Q: What does DFT-r2SCAN give for Au$_3$SiSn$_3$ (space group Cm)?
A: The mean atomic volume is 22.7 Å³/atom.

Task: estimate the DFT-r2SCAN result for In$_2$STe (space group Fmmm) (+0.5% equibiaxial strain in (001)).
Answer: mean atomic volume 30.4 Å³/atom

Q: What does DFT-r2SCAN give for Pb$_8$S$_7$Se (space group P2/m)?
A: The mean atomic volume is 27.0 Å³/atom.

Q: What does DFT-PBE give for Mo$_2$N$_4$WZr (space group P$\bar{3}$m1) (-1.5% equibiaxial strain in (11$\bar{2}$0))?
A: The mean atomic volume is 10.4 Å³/atom.